First-principles data

formula	space group	system	method	result
NbTi3O8	C2/m	-2.4% biaxial strain in the (100) plane	DFT (r2SCAN)	first-shell Nb bond distance (max.) 2.003 angstrom; lattice strain Δd/d<sub>0</sub> of the (100) planes 2.904 %
As<sub>2</sub>NbTa	Imm2	-	DFT (r2SCAN)	first-shell Nb bond distance (max.) 2.625 angstrom
NbVO4	Pmn21	+1.5% uniaxial strain along [010]	DFT (PBEsol)	first-shell Nb bond distance (max.) 2.168 angstrom; average transverse strain -0.595 %
Al<sub>2</sub>NbS<sub>8</sub>Ta	C2	+1.5% (001) biaxial strain	DFT (PBEsol)	first-shell Nb bond distance (max.) 2.281 angstrom; lattice strain Δd/d<sub>0</sub> of the (001) planes -0.921 %
NbSn<sub>2</sub>	Fddd	uniaxial strain ε = -0.5% along [010]	DFT-LDA	first-shell Nb bond distance (max.) 2.929 angstrom; average transverse strain 0.164 %
N<sub>5</sub>NbTi<sub>4</sub>	C2/m	uniaxial strain ε = -1% along [100]	DFT (PBE)	first-shell Nb bond distance (max.) 2.186 angstrom; average transverse strain 0.282 %
B-niobia	-	uniaxial strain ε = -1% along [010]	DFT (PBE)	first-shell Nb bond distance (max.) 2.245 angstrom; average transverse strain 0.258 %
Nb<sub>3</sub>W<sub>3</sub>Zn<sub>4</sub>	Amm2	-	DFT (PBE)	first-shell Nb bond distance (max.) 3.037 angstrom
HfN<sub>4</sub>NbTa<sub>2</sub>	Cmmm	under 1.5 GPa pressure	DFT (PBE)	first-shell Nb bond distance (max.) 2.238 angstrom; (V − V<sub>0</sub>)/V<sub>0</sub> -0.482 %
AsNb<sub>4</sub>P<sub>3</sub>	Pmm2	-2% (001) biaxial strain	DFT (r2SCAN)	first-shell Nb bond distance (max.) 2.608 angstrom; lattice strain Δd/d<sub>0</sub> of the (001) planes 1.929 %
N<sub>5</sub>Nb<sub>3</sub>Ta<sub>2</sub>	Cm	+2% (001) biaxial strain	DFT (PBE)	first-shell Nb bond distance (max.) 2.292 angstrom; lattice strain Δd/d<sub>0</sub> of the (001) planes -1.121 %
Li<sub>2</sub>NbO<sub>6</sub>Ta	C2/m	uniaxial strain ε = +1.2% along [100]	DFT (PBEsol)	first-shell Nb bond distance (max.) 2.036 angstrom; average transverse strain -0.222 %
BiNbO<sub>6</sub>Pb<sub>2</sub>	Amm2	-2% (010) biaxial strain	DFT (r2SCAN)	first-shell Nb bond distance (max.) 1.906 angstrom; lattice strain Δd/d<sub>0</sub> of the (010) planes 1.888 %
H<sub>2</sub>NbSc	Pmmm	uniaxial strain ε = +2.4% along [100]	DFT (PBE)	first-shell Nb bond distance (max.) 1.937 angstrom; average transverse strain -0.517 %
KLiNb<sub>2</sub>O<sub>6</sub>	C2	+0.8% (001) biaxial strain	DFT (r2SCAN)	first-shell Nb bond distance (max.) 2.093 angstrom
HfNb<sub>2</sub>O<sub>9</sub>Pb<sub>3</sub>	Cmmm	-	DFT (PBE)	first-shell Nb bond distance (max.) 2.053 angstrom
NbO<sub>10</sub>Sb<sub>2</sub>Ta	Pm	-2.4% (001) biaxial strain	DFT (PBEsol)	first-shell Nb bond distance (max.) 2.153 angstrom; lattice strain Δd/d<sub>0</sub> of the (001) planes 0.981 %
NbW	Cmmm	under 6 GPa pressure	DFT (PBE)	first-shell Nb bond distance (max.) 2.789 angstrom; (V − V<sub>0</sub>)/V<sub>0</sub> -2.400 %
Nb<sub>3</sub>P<sub>4</sub>Ta	C2	+3% (010) biaxial strain	DFT (PBEsol)	first-shell Nb bond distance (max.) 2.574 angstrom; lattice strain Δd/d<sub>0</sub> of the (010) planes -2.485 %
InNbV<sub>2</sub>	Ama2	+1.5% (001) biaxial strain	DFT (PBE)	first-shell Nb bond distance (max.) 3.136 angstrom; lattice strain Δd/d<sub>0</sub> of the (001) planes -1.855 %
N<sub>3</sub>NbTiV	Imm2	-	DFT (PBE)	first-shell Nb bond distance (max.) 2.214 angstrom
Nb<sub>3</sub>O<sub>8</sub>W	Immm	uniaxial strain ε = -0.5% along [010]	DFT (PBEsol)	first-shell Nb bond distance (max.) 2.075 angstrom; average transverse strain 0.105 %
Mo<sub>2</sub>NbW	P2/m	-1% (001) biaxial strain	DFT (PBE)	first-shell Nb bond distance (max.) 2.810 angstrom; lattice strain Δd/d<sub>0</sub> of the (001) planes 1.024 %
Zr4TaNbMo2N8	Fmm2	+3% biaxial strain in the (001) plane	DFT (PBEsol)	first-shell Nb bond distance (max.) 2.244 angstrom; lattice strain Δd/d<sub>0</sub> of the (001) planes -1.982 %